Simulation summary

At the r²SCAN+rVV10 level, the removal of one surface atom as SiCl3(g) on bare buckled-dimer Si(100), p(2×2) cell, following chlorine adsorption to 10.2 × 10¹⁴ cm⁻² (1.18 nm² cell) (remark: not checked against measurements; a rebuilt layer, which a real surface needn't reach; an upper bound) shows a removal energy (at the easiest site found, with any ligands taken from the surface) of 2.81 eV.